DFT results

BEEF-vdW run on Zn3STe2 (C222), Al substituting for Zn (next to 4 Te), 1 in 12 (remark: doubtful: it includes the strain energy of another functional's geometry) finished: energy of substitution = 0.82 eV